Computed values

We ran DFT-r2SCAN on cubic Mn₂RuGe (space group F4̄3m, no. 216) and found that its atomic volume is 13.5 Å³/atom. When the (100) surface plane of monoclinic Sr₂Zn₂In (space group C2/c, no. 15) is calculated with DFT-r2SCAN, the γ_surf is 0.64 J m⁻².